formula & symmetry & theory & result \\
\hline
Cl₁₂Mg₅V & C2/m & r2SCAN+U+rVV10 & mean local plus induced spin moment per V atom 3 μB \\
F₆KSi & R3̄m & r²SCAN & mean local plus induced spin moment per F atom 0.17 μB \\
Ba2LaRuO6 & C2/m & r²SCAN & mean local plus induced spin moment per Ru atom 2.92 μB \\
Ag2SiF8 & C2/m & r²SCAN & mean local plus induced spin moment per Ag atom 1 μB \\
LiPr2IrO6 & P21/c & r²SCAN & mean local plus induced spin moment per Ir atom 2 μB \\
Sr2NiRhO6 & I4/m & r2SCAN+U & mean local plus induced spin moment per Ni atom 2 μB; mean local plus induced spin moment per Rh atom 3 μB \\
EuAl4 & I4/mmm & r2SCAN+U & mean local plus induced spin moment per Eu atom 7.08 μB \\
Sr3Co2NbO9 & C2 & r²SCAN & mean local plus induced spin moment per Co atom 3.32 μB \\
NiSeO₃·2H₂O & P2₁/c & r2SCAN+U & mean local plus induced spin moment per Ni atom 2 μB \\
O₁₂P₃TiW & R3c & r2SCAN+U & mean local plus induced spin moment per W atom 1 μB \\
NiO₈V₃ & C2 & r2SCAN+U & mean local plus induced spin moment per Ni atom 2 μB \\
Al₃Ti₂V & Cmmm & r²SCAN & mean local plus induced spin moment per V atom 1.06 μB \\